Simulation summary

Task: estimate the r2SCAN+rVV10 result for NiCoP2S6 (space group C2, no. 5).
Answer: largest spin moment within a sphere 2.44 μB